Simulation summary

the gas-phase dissociation CHCl⁺ → CH⁺ + Cl / ωB97M-V//ωB97X-D3(BJ) (remark: not checked against measurements) / dissociation energy (T = 0 K): 5.62 eV
the gas-phase dissociation HC3N⁺ → CHCC⁺ + N, parent molecule: cyanoacetylene / ωB97M-V//ωB97X-D3(BJ) (remark: not checked against measurements) / dissociation energy (T = 0 K): 6.14 eV
gas-phase elimination of an atomic hydrogen anion from GeH2F2⁻ to leave GeHF2 / ωB97M-V//ωB97X-D3(BJ) (remark: not checked against measurements) / dissociation energy (T = 0 K): 2.90 eV
dissociation of gaseous Mo(CO)5(PF3)⁻ into Mo(CO)5⁻ and PF3 / ωB97M-V//ωB97X-D3(BJ) (remark: not checked against measurements) / dissociation energy (T = 0 K): 0.32 eV
the gas-phase dissociation ZnH(tBu)⁻ → Zn(tBu)⁻ + H / ωB97M-V//ωB97X-D3(BJ) (remark: not checked against measurements; the ion is at best metastable) / dissociation energy (T = 0 K): 2.01 eV
SiHCl⁻(g) → SiH⁻(g) + Cl(g) / ωB97M-V//ωB97X-D3(BJ) (remark: not checked against measurements) / dissociation energy (T = 0 K): 4.43 eV
gas-phase dissociation SiCpF⁺ → SiCp + F⁺ / ωB97M-V//ωB97X-D3(BJ) (remark: not checked against measurements) / dissociation energy (T = 0 K): 15.53 eV
gas-phase dissociation WMe⁺ → W⁺ + CH3 / ωB97M-V//ωB97X-D3(BJ) (remark: not checked against measurements) / dissociation energy (T = 0 K): 2.99 eV
the gas-phase dissociation MoO2Cl2⁻ → MoOCl2 + O⁻ / ωB97M-V//ωB97X-D3(BJ) (remark: not checked against measurements; unsure, as CCSD(T) disagrees) / dissociation energy (T = 0 K): 7.06 eV
F loss from MoFCl4⁺ to give MoCl4⁺ in the gas phase / ωB97M-V//ωB97X-D3(BJ) (remark: not checked against measurements) / dissociation energy (T = 0 K): 2.63 eV
gas-phase dissociation BMe2Et⁺ → BMeEt⁺ + CH3 / ωB97M-V//ωB97X-D3(BJ) (remark: not checked against measurements) / dissociation energy (T = 0 K): 0.97 eV
gas-phase reaction ScH2(OH)⁻ → ScH2 + OH⁻ / ωB97M-V//ωB97X-D3(BJ) (remark: not checked against measurements) / dissociation energy (T = 0 K): 4.38 eV
the gas-phase dissociation TiCl2(NMe2)2⁻ → TiCl2(NMe2)⁻ + NMe2 / ωB97M-V//ωB97X-D3(BJ) (remark: not checked against measurements) / dissociation energy (T = 0 K): 3.36 eV
gas-phase dissociation InMe(NiPr2)⁺ → In(NiPr2)⁺ + CH3 / ωB97M-V//ωB97X-D3(BJ) (remark: not checked against measurements) / dissociation energy (T = 0 K): 1.92 eV
gas-phase dissociation GeMe3Et⁺ → GeMe2Et + CH3⁺ / ωB97M-V//ωB97X-D3(BJ) (remark: not checked against measurements) / dissociation energy (T = 0 K): 4.67 eV
reaction SnH3(OH)⁺(g) → SnH3⁺(g) + OH(g) / ωB97M-V//ωB97X-D3(BJ) (remark: not checked against measurements) / dissociation energy (T = 0 K): 1.15 eV
gas-phase dissociation ZnCl2(NHMe2)⁻ → ZnCl(NHMe2)⁻ (as loosely held pieces) + Cl / ωB97M-V//ωB97X-D3(BJ) (remark: not checked against measurements) / dissociation energy (T = 0 K): 3.37 eV
reaction PO2Cl⁺(g) → POCl(g) + O⁺(g) / ωB97M-V//ωB97X-D3(BJ) (remark: not checked against measurements) / dissociation energy (T = 0 K): 6.52 eV
gas-phase dissociation Rh(NH2)(chd)⁻ → Rh(NH2)⁻ + chd, chd: 1,3-cyclohexadiene / ωB97M-V//ωB97X-D3(BJ) (remark: not checked against measurements; spin-contaminated) / dissociation energy (T = 0 K): 2.35 eV
gas-phase dissociation GaMe(OH)⁻ → Ga(OH) + CH3⁻ / ωB97M-V//ωB97X-D3(BJ) (remark: not checked against measurements) / dissociation energy (T = 0 K): 2.16 eV
the gas-phase dissociation CoMe⁺ → Co + CH3⁺ / ωB97M-V//ωB97X-D3(BJ) (remark: not checked against measurements; the double hybrid and the other functionals disagree) / dissociation energy (T = 0 K): 4.72 eV
gas-phase dissociation MoMe3⁻ → MoMe2 + CH3⁻ / ωB97M-V//ωB97X-D3(BJ) (remark: not checked against measurements; a ground state's spin is unsure) / dissociation energy (T = 0 K): 2.81 eV
W(CO) + NO⁺ product channel in the gas-phase dissociation of W(CO)(NO)⁺ / ωB97M-V//ωB97X-D3(BJ) (remark: not checked against measurements; a ground state's spin is unsure; spin-contaminated) / dissociation energy (T = 0 K): 5.29 eV
RhO(OH)2⁻(g) → Rh(OH)2⁻(g) + O(g) / ωB97M-V//ωB97X-D3(BJ) (remark: not checked against measurements; unsure, as CCSD(T) disagrees; a ground state's spin is unsure) / dissociation energy (T = 0 K): 3.76 eV